Computed values

r2SCAN ΔSCF on r2SCAN+rVV10 geometries predicts that a C atom (bonded to H, C and S, and to O of the surface) of intact adsorbed thiophene on O-precovered Ru(0001) (0.25 ML, hcp sites, 2×2) (coverage 0.99 per nm²) (remark: its lab check passed, but had no case like this; partly dissociated, with a bond stretched by over 18%; a bond of the surface opens) has a C 1s core-electron binding energy (CEBE) from E_F on a scale anchored to one measured line of 285.70 eV.
r2SCAN+rVV10 predicts that polar orthorhombic (Pca21) Hf0.5Zr0.5O2 with Ge on 6.25% of the cation sites (clamped to the polar phase's (001) plane at 0% biaxial strain, in its own lowest orientation, one quasi-random Hf15Zr15Ge2O64 cell) has an effective coordination number (ECN) of Ge of 5.6, an average bond length l_av of Ge of 1.922 Å, an effective coordination number (ECN) of Hf of 6.5, an average bond length l_av of Hf of 2.120 Å, an effective coordination number (ECN) of Zr of 6.6 and an average bond length l_av of Zr of 2.138 Å.
HSE06 predicts that N on O's site in amorphous In-Ga-Zn oxide (In:Ga:Zn = 2:1:1) (at an O site originally bonded to Zn at 1.92 Å, Zn at 2.02 Å, In at 2.09 Å, In at 2.15 Å) (remark: a learned potential made the glass; not checked against measurements, and a related check on crystals missed; a single hole may be bound too weakly; one site in one model) has an effective Hubbard correlation energy U of the defect of -0.53 eV.
r2SCAN+rVV10//rev-vdW-DF2 gives SiI adsorbed on Ni/Si-terminated NiSi(010) (axes b < a < c) (remark: the same calculation in rev-vdW-DF2 missed its lab check) a formation energy w.r.t. SiH4(g) + HI(g) + H2(g) of -1.97 eV.
PBEsol gives Al on Y's site paired with one Y vacancy in Al3Y [P63/mmc] (remark: the same calculation in r2SCAN missed its lab check on diffusion in compounds) an effective formation energy at 300 °C and exact stoichiometry of 3.37 eV.
HSE06-D3(BJ) on r2SCAN+rVV10 geometries gives single-layer WS2 stacked on polar single-layer CuGaP2Se6 (2×2 on 1×1 cells, the polar layer strained to fit, as the polar layer's dipole switches from away from WS2 to toward it) (remark: not checked against measurements) a change in the electrostatic potential jump across the slab (upper minus lower vacuum) of 0.683 V.
LDA on r2SCAN+rVV10 geometries gives free-standing wz-AlN(10-10) (bulk space group P6_3mc, thickness of 6 cation layers) (3×2 cell, bare) (remark: not checked against measurements) a surface energy (mean of both faces) of 2.46 J/m², an energy referenced to the bulk hexagonal wurtzite (P63mc) crystal of 395.1 meV per cation and an absolute electrostatic potential energy difference between the vacuum regions on either side of the slab of 0.00 eV.
a mean-field microkinetic model on r2SCAN+rVV10//rev-vdW-DF2 (worse than guessing on published processes) gives thermal (plasma-free) ALD of Mo on the (321) face of molybdenum with each Mo((CH3)3CN)2(N(CH3)2)2 dose followed by a dose of HCOOH (doses: 10 Pa for 2 s then 100 Pa for 10 s, with 5 s purges) (remark: this model missed its lab check; every site acts as a step edge in the model; the model has no sink for the precursor's carbon, so any that stays limits growth; saturation is unsure, as dense layers rebuild the surface; no growth of Mo, with solid C favoured; that may be false, as this functional puts deposition too far uphill) a net per-cycle Mo growth at 100 °C of 0.00 atoms/nm².
HSE06 on r2SCAN geometries gives an In atom (bonded to 6 O at 2.09 to 2.27 Å) in amorphous In-Zn-O with In:Zn = 5:1 (defect-free, quenched sample 2) (remark: such values missed their lab check, which had only other elements; a learned potential made the glass) a ¹¹⁵In NQCC (C_Q) of -159 MHz.
HSE06 on r2SCAN geometries gives an O atom (bonded to 2 In and 2 Zn at 1.96 to 2.37 Å) in amorphous In-Zn-O with In:Zn = 1:1 (defect-free, quenched sample 2) (remark: such values missed their lab check; a learned potential made the glass) a nuclear quadrupole coupling constant C_Q of ¹⁷O of 2.68 MHz.
binary-encounter-Bethe (BEB) theory on Hartree-Fock orbitals with an ωB97M-V threshold gives gaseous HCO (name: formyl radical) (remark: not checked against measurements) a total EI cross section (70 eV) of 3.26 Å², a total EI cross section (100 eV) of 3.33 Å², a total EI cross section (200 eV) of 2.83 Å², a total EI cross section (500 eV) of 1.75 Å² and a total EI cross section (1000 eV) of 1.09 Å².
RPBE//rev-vdW-DF2 predicts that surface-bound Ru(CO) on aluminum-terminated RuAl(100) (remark: the same calculation in rev-vdW-DF2 missed its lab check) has an energy of formation from Ru(s), CH4(g), H2O(g) and H2(g) of 1.86 eV.